{"formula": "amorphous InGaZnO₄", "case": "H atom (of a hydroxyl; nearest O at 0.973 and 2.18 Å; its O has Ga at 2.15 Å (which has 3 O), In at 2.30 Å (5 O), In at 2.40 Å (6 O)) at interstitial H (charge -1; as a hydroxyl; nearest metals In at 2.5 Å, Ga at 2.6 Å, Ga at 2.7 Å, In at 2.8 Å and Ga at 2.9 Å)", "xc": "LAK on r²SCAN geometries", "remark": "such values missed their lab check, which had only other elements; a learned potential made the glass; metals trap two of the electrons, and in HSE06 such forms are almost never as stable as charge +1", "²H NMR quadrupolar coupling parameter C_Q [MHz]": 0.278, "asymmetry parameter η of the electric field gradient tensor": 0.04}